Calculated properties

| crystal | case | theory | Hirshfeld charge at the Si center [e] | Hirshfeld net atomic charge on each fluorine [e] | Hirshfeld charge of the N(SiMe₃)₂ ligand [e] |
|---|---|---|---|---|---|
| gaseous SiF3(hmds) | name: (bis(trimethylsilyl)amino)trifluorosilane | ωB97X-D3(BJ) | 0.59 | -0.19 | -0.04 |